When the Yb-Cu compound Yb$_6$Cu$_{23}$ (No. 225) is calculated with r²SCAN, the bulk modulus is 96 GPa.